r²SCAN gives Fe8B15C [P1] a crystal density of 6.07 g/cm³, an E_compound − E_competing phases of 164 meV/atom, a cohesion energy of 5.78 eV per atom and a DOS at EF of 0.06 per eV per atom. r²SCAN+rVV10 gives BiVSiO6 [Pc] a crystal density of 5.27 g/cm³, an E_compound − E_competing phases of 38 meV/atom and a cohesion energy of 5.69 eV per atom. optB86b-vdW predicts that HgIn2Te4 [R-3m] has a crystal density of 6.28 g/cm³, an E_compound − E_competing phases of 97 meV/atom and a DOS at EF of 0.13 per eV per atom. In the lab, HgIn2Te4 (phase not stated) shows a density of 6.3 g/cm³ (structure assignment uncertain). r²SCAN gives B5C2 [Cc] a crystal density of 2.58 g/cm³, an E_compound − E_competing phases of 76 meV/atom and a cohesion energy of 6.63 eV per atom. r²SCAN predicts that Y2Zn2TaN5 [Cm] has a crystal density of 6.91 g/cm³, an E_compound − E_competing phases of 42 meV/atom and a cohesion energy of 5.46 eV per atom. r²SCAN+rVV10 predicts that Cu4AuPO4 [P-1] has a crystal density of 7.53 g/cm³, an E_compound − E_competing phases of 46 meV/atom, a cohesion energy of 4.61 eV per atom and a DOS at EF of 0.10 per eV per atom. r²SCAN+rVV10 predicts that Pd2InSb3 [C2221] (no spin) has a crystal density of 8.64 g/cm³, a cohesion energy of 3.58 eV per atom and a DOS at EF of 0.388 per eV per atom. r²SCAN predicts that In3GaO6 [Ia-3] has a crystal density of 6.91 g/cm³, an E_compound − E_competing phases of 39 meV/atom and a cohesion energy of 4.58 eV per atom. r²SCAN gives K2Tc(BO3)2 [R-3m] a crystal density of 3.66 g/cm³ and a cohesion energy of 5.62 eV per atom. r²SCAN+rVV10 predicts that Ag3SbO3 [Cmc21] has a crystal density of 7.79 g/cm³, an E_compound − E_competing phases of 19 meV/atom, a cohesion energy of 3.81 eV per atom and a DOS at EF of 0.08 per eV per atom. r²SCAN gives MnGa2Si3 [P-4m2] a crystal density of 4.38 g/cm³, an E_compound − E_competing phases of 79 meV/atom, a cohesion energy of 3.86 eV per atom and a DOS at EF of 0.25 per eV per atom. r²SCAN+U+rVV10 predicts that PtTiSF6 [C2] has a crystal density of 5.16 g/cm³ and an E_compound − E_competing phases of 50 meV/atom. r²SCAN predicts that TiGe5 [P21/m] has a crystal density of 5.60 g/cm³, an E_compound − E_competing phases of 74 meV/atom, a cohesion energy of 4.16 eV per atom and a DOS at EF of 0.18 per eV per atom. r²SCAN predicts that Nb2V5MnSiB4 [I4cm] has a crystal density of 6.52 g/cm³, an E_compound − E_competing phases of 61 meV/atom, a cohesion energy of 6.00 eV per atom and a DOS at EF of 0.28 per eV per atom. r²SCAN+U+rVV10 gives CoInF7 [P4/nmm] a crystal density of 4.62 g/cm³ and an E_compound − E_competing phases of 120 meV/atom. r²SCAN gives dicalcium silicate [P212121] a crystal density of 3.26 g/cm³, an E_compound − E_competing phases of 32 meV/atom and a cohesion energy of 6.18 eV per atom. As measured, Ca2SiO4 (larnite (β), P21/c) has a density of 3.28 g/cm³ (measured specific gravity).